We ran PBEsol on Ni6CuAgGa4 in I4/mmm (+2% biaxial strain in the (100) plane) and found that its volume is 12 Å^3/atom.
We ran PBEsol on Ca2SnS2Se2 in I4/mmm and found that its average DOS within approximately ±0.2 eV of the Fermi level is 0.405 states/eV per atom.
When silver silicide (Ag5Si) in Amm2 is calculated with SCC-DFTB (tight binding), the average DOS within approximately ±0.2 eV of the Fermi level is 0.386 states/eV per atom.
When cesium silver phosphide (Cs3Ag3P2) in R-3m is calculated with SevenNet-0 (machine-learned potential), the volume is 34 Å^3/atom.